We ran DFT-r2SCAN on LaMnSbO6 [P312] (at 3 GPa) (remark: doubtful) and found that its hole effective mass (harmonic mean over directions) is 2.757 m₀.
We ran DFT-HSE06 on KSbF4 [C2] (remark: doubtful) and found that its hole effective mass (harmonic mean over directions) is 3.917 m₀.
We ran DFT-r2SCAN on CdMg4O5 [I4/mmm] and found that its hole effective mass (harmonic mean over directions) is 0.645 m₀.
When ZrSe2O6 [P-3m1] (+1.5% biaxial strain in the (0001) plane) is calculated with rev-vdW-DF2, the hole effective mass (harmonic mean over directions) is 2.173 m₀, the strain-induced change in total energy is 3.690 meV per atom and the direction-averaged in-plane stress σip (positive for tension) is 2.553 GPa.
We ran r2SCAN+D3(BJ) on La2SnCl2 [R-3m] and found that its hole effective mass (harmonic mean over directions) is 0.636 m₀.
When Hg3PbS2Se2 [Cmm2] is calculated with DFT-r2SCAN, the hole effective mass (harmonic mean over directions) is 1.313 m₀ and the median of the optical transition energies is 3.679 eV.
We ran vdW-DF2 on C10H15N3O8 [P1] (remark: doubtful) and found that its hole effective mass (harmonic mean over directions) is 5.650 m₀.
We ran DFT-r2SCAN on K2CP2 [I4/mmm] and found that its hole effective mass (harmonic mean over directions) is 0.924 m₀.